Calculated properties

Q: What does r2SCAN meta-GGA give for Y₂Ag₃SnSe₆ (C2/m, no. 12)?
A: The enthalpy of formation is -1.02 eV per atom.

Task: estimate the r2SCAN meta-GGA result for WPd₅Ag₂ (I4/mmm, no. 139).
Answer: enthalpy of formation -0.04 eV per atom

Q: What does r2SCAN meta-GGA give for TiPd₃Al (Cmcm, no. 63)?
A: The enthalpy of formation is -0.76 eV per atom.

Task: estimate the r2SCAN meta-GGA result for La₃Pt₂Sn₄ (C2/m, no. 12).
Answer: enthalpy of formation -0.97 eV per atom